Computed values

Formula, Symmetry, Case, Functional, Remark, Result
amorphous oxide with a metal composition of In:Ga:Zn = 2:1:2, -, "O atom (bonded to 2 In, 1 Ga and 1 Zn; 2.67 Å from the defect) at an O vacancy holding one H (charge -1; as H on metal; the missing O was bonded to 2 Ga and 1 Zn; nearest metals Zn at 1.7 Å, Ga at 1.8 Å, Ga at 2.6 Å, Zn at 2.9 Å and In at 3.2 Å)", LAK on r2SCAN geometries, "such values missed their lab check; a learned potential made the glass; it may ionize in a larger cell; metals trap two of the electrons, and in HSE06 such forms are almost never as stable as charge +1; includes a lasting rearrangement of the glass", ¹⁷O quadrupolar coupling constant C_Q 2.45 MHz
YPd2Ge, Pnma, "r2SCAN structure, axes c < b < a", PBEsol + Boltzmann transport with a constant mean free path, the same calculation in r2SCAN missed its lab check; so anisotropic that a polycrystal's value can lie far from the mean, 1/(e·abs(mean R_H)) at 295 K 1.76 ×10²² cm⁻³; μ_H/λ at 295 K (mean free path λ in nm) 1.13 cm² V⁻¹ s⁻¹
one N atom replacing one O atom in amorphous Ga-Zn oxide (Ga:Zn atomic ratio 1:5), -, site-averaged value, DFT-HSE06, "a learned potential made the glass; not checked against measurements, and a related check on crystals missed; a single hole may be bound too weakly", effective U of the defect 0.30 eV
S segregated to the coincidence interface between Mo(110) and Ru(0001), -, "Γ = 1/1.05 atoms/nm², 15:16 interface supercell, twisted by 24.7°, Ru lattice strained 3% and 0.9%", DFT-r2SCAN, "not checked against measurements; an idealized interface, with no sites tried inside the Ru", surface segregation energy of the solute at the Ru fracture surface relative to a substitutional site in bulk Mo (negative = favorable) -4.34 eV
gas-phase dissociation Si(OtBu)3 → Si(OtBu)2 + OtBu, -, -, PBE0-D3(BJ)//ωB97X-D3(BJ), not checked against measurements, D_0 2.97 eV
bixbyite In₂O₃, -, "N–Ge defect pair (N_O–Ge_In), charge +1, spin 1/2, on the In site with 6 O at a mean 2.18 Å, about C1 symmetry, nucleus: O with 4 In at 2.14 to 2.23 Å, 2.85 Å from the atom with the most spin", DD-PBE0 on HSE06 geometries, this charge is never the stable one, "isotropic part of the ¹⁷O hyperfine tensor -10.1 MHz; axial component of the ¹⁷O hyperfine tensor, (A∥ − A_iso)/2 -6.81 MHz; ¹⁷O nuclear quadrupole coupling e²Qq/h 1.13 MHz; spin-up minus spin-down electron count in the atom's Voronoi cell 0.037 electrons"
deprotonation of [Sn(OH)₄(H₂O)₂] to [Sn(OH)₅(H₂O)]⁻ and H⁺ in aqueous solution, -, -, ωB97M-V/SMD//B3LYP-D4 with 12 explicit outer waters, this method missed its lab check; the method's mean absolute error on like measurements is 1.6 log units, −log K_a at 25 °C 6.1; Δ_rG° at 25 °C 35.0 kJ/mol
anatase TiO₂, -, "Ti-site Fe, charge -1, spin 5/2, about D2d symmetry, nucleus: Fe with 6 O at 1.98 to 2.04 Å, part of the defect and with the most spin", DFT-HSE06, "transition-metal guests' couplings missed their lab check; the orbital term is left out, and may be large", ⁵⁷Fe hyperfine principal value of smallest magnitude -20.9 MHz; intermediate-magnitude eigenvalue of the iron-57 hyperfine A-tensor -20.9 MHz; principal ⁵⁷Fe hyperfine coupling constant of largest magnitude -21.0 MHz; core polarisation contribution to the ⁵⁷Fe Fermi contact coupling -29.8 MHz
α-quartz SiO₂, "P3₂21, #154", "H–F defect pair (Hᵢ–F_O), charge -1, spin 1/2, about C1 symmetry, nucleus: O with 2 Si at 1.59 to 1.68 Å, 3.62 Å from the atom with the most spin", r2SCAN on HSE06 geometries, this charge is never the stable one, ¹⁷O nuclear quadrupole coupling e²Qq/h -5.26 MHz; spin-up minus spin-down electron count in the atom's Voronoi cell 0.024 electrons
amorphous In-Ga-Zn oxide (In:Ga:Zn = 4:2:3), -, "Zn atom (bonded to 4 O; to 5 O without the defect; 3.29 Å from the defect) at interstitial H (charge -1; as H on metal; nearest metals Zn at 1.7 Å, In at 2.0 Å, Zn at 2.4 Å, Ga at 3.2 Å and In at 3.2 Å)", DFT-r2SCAN, such values missed their lab check; a learned potential made the glass; usually not the lowest form at this charge, ⁶⁷Zn quadrupolar coupling constant C_Q -14.9 MHz; asymmetry parameter η of the electric field gradient tensor 0.44
GaN, -, "Ga-site Fe, charge 0, spin 5/2, about C3v symmetry, nucleus: Ga with 4 N at 1.95 to 1.96 Å, 5.18 Å from the atom with the most spin", r2SCAN on HSE06 geometries, -, ⁶⁹Ga nuclear quadrupole coupling eQV_zz/h 2.08 MHz; spin-up minus spin-down electron count in the atom's Voronoi cell 0.000 electrons
the gas-phase ion-pair formation e⁻ + RuBr2(CO)2 → RuBr2(CO)⁻ + CO⁺ + e⁻, -, -, r2SCAN-D4//ωB97X-D3(BJ), not checked against measurements, thermochemical threshold at 0 K 12.66 eV
"ZrO₂ with the monoclinic P21/c structure, Bi acceptors on 6.25% of the cation sublattice, O-site vacancies (1.56%) providing charge compensation", -, "fully relaxed, single Zr₃₀Bi₂O₆₃ SQS", r2SCAN+rVV10, -, average AIM (Bader) charge of Bi 1.99 e; average AIM (Bader) charge of Zr 2.68 e; average AIM (Bader) charge of O -1.34 e
amorphous oxide with a metal composition of In:Ga:Zn = 3:1:2, -, "Ga atom (bonded to 4 O; 3.25 Å from the defect) at an O vacancy (charge 0; the missing O was bonded to 2 In and 2 Zn; nearest metals Zn at 1.7 Å, In at 2.0 Å, Zn at 2.3 Å, In at 2.5 Å and In at 3.2 Å)", HSE06 on r2SCAN geometries, such values missed their lab check; a learned potential made the glass; it may ionize in a larger cell, quadrupole interaction constant C_Q of the ⁷¹Ga nucleus 19.0 MHz
potassium–rubidium neutral-atom pair in isolation, -, "state: lowest found, energy reference: free atoms", scalar-relativistic r2SCAN, not checked against measurements, interaction energy ΔE_int at 2 Å 5.616 eV; interaction energy ΔE_int at 2.2 Å 3.058 eV; interaction energy ΔE_int at 2.4 Å 1.710 eV; interaction energy ΔE_int at 2.6 Å 0.967 eV; interaction energy ΔE_int at 2.8 Å 0.521 eV; interaction energy ΔE_int at 3 Å 0.226 eV
SiFI₂(ads) → SiFI(ads) + I(ads) on Ni-terminated δ-Ni₂Si(100) (axes b < a < c), -, -, RPBE//rev-vdW-DF2, "no saddle, as the path falls straight to the products", "maximum energy along the proposed reaction path, relative to the adsorbed reactant 0.13 eV"
H-covered Si(001)-2×1 with unrebonded SB steps, -, "reaction H* + H* → H2(g) (recombinative desorption) at two neighbouring atoms of a step's edge (Si-H and Ge-H), surface cell area 4.73 nm²", HSE06-D3(BJ)//r2SCAN+rVV10, "not checked against measurements; a state with two lone dangling bonds may have a lower, spin-polarized form; includes a rearrangement after desorption; its electronic state is in doubt", product desorption energy -0.11 eV
diamond (C), -, "W in an interstitial position, in the most stable geometry along its diffusion pathway", DFT-PBEsol, a rival form or path lies close; the same calculation in r2SCAN missed its lab check, defect relaxation volume for q = 0 23.4 Å3
reaction Mo((CH3)3CN)2(N(CH3)2)2* → Mo((CH3)3CN)2(CH3NCH2)(N(CH3)2)* + H* on Mo(110) precovered with 4.6 NH per nm², -, 1.75 nm² surface supercell, r2SCAN+rVV10//rev-vdW-DF2, the same calculation in rev-vdW-DF2 missed its lab check on clean surfaces' barriers, "E_TS − E_IS, with the adsorbed reactant as initial state 0.47 eV; E_TS − E(gas-phase reactant) -3.51 eV; TS energy shift, covered minus clean surface, gas-referenced 1.32 eV"
gas-phase reaction TiMe4 + H2S → TiMe3(SH) + CH4, -, -, r2SCAN-D4//PBE0-D3(BJ), not checked against measurements; the barrier from the reactants' complex may be much higher, "ΔH‡ (298 K), one step, relative to separated reactants 25.4 kJ/mol"
amorphous oxide with a metal composition of In:Ga:Zn = 2:1:1, -, "Ga atom (bonded to 5 O; 3.30 Å from the defect) at an O vacancy (charge 0; the missing O was bonded to 3 In; nearest metals In at 1.7 Å, In at 1.9 Å, In at 2.3 Å, In at 3.1 Å and Ga at 3.3 Å)", HSE06 on r2SCAN geometries, such values missed their lab check; a learned potential made the glass, quadrupole interaction constant C_Q of the ⁷¹Ga nucleus 15.4 MHz
an O vacancy near the interface of amorphous HfO2 on amorphous InGa3Zn2O8, -, "5.8 Å into the amorphous HfO2 from interface 1, total charge +2, reaction: H in the O vacancy + H on a nearby anion → the vacancy + H2", DFT-r2SCAN, one path at one site in one model; not checked against measurements, "forward reaction barrier 0.61 eV; back-reaction barrier, E_b,rev 0.37 eV; ΔE_rxn 0.24 eV"
the reaction Al(iPr-amd)* → Al* + iPr-amd* on Al-terminated θ-CuAl2(001), -, "iPr-amd: N,N'-diisopropylacetamidinate", harmonic transition-state theory on optB88-vdW//rev-vdW-DF2, "the same calculation in rev-vdW-DF2 missed its lab check on barriers; no saddle, as the path falls straight to the products", "log10(k_f/s⁻¹) at 200 °C 9.1; log10(k_f/s⁻¹) at 300 °C 9.9; log10(k_f/s⁻¹) at 400 °C 10.5; log10(k_rev/s⁻¹) at 300 °C, per site at unit coverages 5.9"
GaN (P63mc) with Be on 6.25% of the Ga sites (2.7×10²¹ cm⁻³), -, "periodic array of neutral dopants, at the undoped r2SCAN lattice", DFT-r2SCAN, not checked against measurements, "change in Fermi level penetration into the valence band caused by the spin–orbit interaction (undoped host, rigid-band model, matched hole concentration) 0.002 eV"
reaction Co(iPr-amd)2* → Co(iPr-amd)* + iPr-amd* on Co(0001), -, "iPr-amd: N,N'-diisopropylacetamidinate", optB88-vdW//rev-vdW-DF2, this method puts whole depositions too far uphill, reaction energy with each species adsorbed separately -0.42 eV
wurtzite GaN with Be on 2.08% of the cation sites and O on 2.08% of the anion sites, -, "stress-free, one quasi-random Ga47BeN47O cell", DFT (LDA), not checked against measurements, piezoelectrically stiffened longitudinal sound velocity along the c axis 8.15 km/s
single Ba impurity atom in fluorosilicate glass (FSG) (SiOF) with 7% F, -, "q = +1, midgap Fermi level, mean over the most stable site in each supercell", r2SCAN+rVV10 on r2SCAN geometries, not checked against measurements; the glass is a bond-switching model, solution energy with respect to elemental bulk Ba -1.72 eV; formation energy with μ_Ba set to the energy of an isolated Ba atom -3.92 eV
amorphous HfO2 with 6.7 OH per nm², -, "reaction [C6H13S]* + HfCp(NMe2)3 → NMe2* + [C6H13S]Hf(C5H5)(NMe2)2 (HfCp(NMe2)3 = (cyclopentadienyl)tris(dimethylamido)hafnium) at a full inhibitor layer of hexanethiol (bound by HexSH + OH* → C6H13S* + H2O; 4.2 per nm²), 1.19 nm² cell", HSE06-D3(BJ)//r2SCAN+rVV10, "not checked against measurements; a higher saddle may lie on the way; from a constrained structure, not a true saddle; one patch of a glass that a learned potential made", E_TS − E(separated reactants) 2.19 eV; barrier height measured from the adsorbed state 2.91 eV
otherwise clean GaAs(111)A-2×2, -, "reaction H* + H* → H2(g) (recombinative desorption) at two bonded surface atoms (Ga-H and As-H), surface cell area 1.66 nm²", r2SCAN+rVV10, -, "Bader net atomic charge on the reacting Ga atom, transition state 0.77 e; Bader net atomic charge on the reacting As atom, transition state -0.48 e"
reaction RuCl(CO)₃* → Ru(CO)₃* + Cl* on Ru/Si-terminated CsCl-type RuSi(110), -, -, r2SCAN+rVV10//rev-vdW-DF2, this method puts whole depositions too far uphill, reaction energy with each species adsorbed separately 0.10 eV
Si(111)/SiO₂ interface structure, -, interface no. 1, DFT-HSE06, one small model of the interface; this method missed its lab check, ΔE_V = E_V(Si) − E_V(a-SiO₂) 3.50 eV; height of the amorphous SiO₂ conduction band edge above that of Si 2.85 eV
amorphous InGaZnO4 with 6.9 OH per nm², -, "N atom (bonded to 3 Si; accepting an H bond from O) of intact adsorbed trisilylamine, coverage 0.86 per nm²", HSE06 ΔSCF on r2SCAN+rVV10 geometries, "not checked against measurements; one small patch, and a learned potential made the glass; the surface is metastable, as it has a lower form; at best metastable, as a reacted form is lower", XPS chemical shift of N 1s vs. N bonded to 3 Si in SiH₃(NSi₂H₆)(g) -1.60 eV